{"formula": "wurtzite ZnO", "sg": "P63mc", "case": "C on O's site, charge 0, spin 1, about C1 symmetry, nucleus: Zn with 3 O at 1.96 to 1.98 Å and 1 C at 2.05 Å, 2.05 Å from the atom with the most spin", "xc": "HSE", "remark": "the isotropic part lacks core polarization", "principal component of A(⁶⁷Zn) with the smallest absolute value [MHz]": 18.3, "intermediate-magnitude principal value of the ⁶⁷Zn hyperfine tensor [MHz]": 20.1, "zinc-67 hyperfine interaction along the principal axis of strongest coupling [MHz]": 34.9}
{"formula": "InGaZnO4", "sg": "P2/m", "case": "Zn_{Ga}–N_{O} center, Ga and Zn ordered in rows, charge +3, spin 1/2, on the O site with 1 Ga and 3 In at a mean 2.15 Å, about C1 symmetry, nucleus: Zn with 4 O at 1.94 to 2.19 Å, 3.01 Å from the atom with the most spin", "xc": "HSE", "remark": "the isotropic part lacks core polarization", "principal component of A(⁶⁷Zn) with the smallest absolute value [MHz]": 10.3, "intermediate-magnitude principal value of the ⁶⁷Zn hyperfine tensor [MHz]": 11.0, "zinc-67 hyperfine interaction along the principal axis of strongest coupling [MHz]": 14.8}
{"formula": "diamond cubic Si", "sg": "Fd-3m", "case": "Ga on Si's site next to Zn on Si's site, charge 0, spin 1/2, about Cs symmetry, nucleus: Zn with 3 Si at 2.32 to 2.40 Å, part of the defect, 2.39 Å from the atom with the most spin", "xc": "HSE", "remark": "probably depends on the cell's size; the isotropic part lacks core polarization", "principal component of A(⁶⁷Zn) with the smallest absolute value [MHz]": -1.72, "intermediate-magnitude principal value of the ⁶⁷Zn hyperfine tensor [MHz]": -27.1, "zinc-67 hyperfine interaction along the principal axis of strongest coupling [MHz]": -31.5}